monoclinic hafnium oxide in #14, (Lu_{Hf} + Cu_{i}) complex, charge +2, atom: Lu with 7 O at 2.14 to 2.31 Å, part of the defect
functional: r2SCAN
QTAIM atomic charge of Lu in the ground state: 2.22 e